With LDA+U, we obtain for Cu₃AlGa₂S₆ (C2/m) an enthalpy of mixing ΔH_mix from the R3̄m end members CuGaS₂ and CuAlS₂ of 1.289 meV/atom.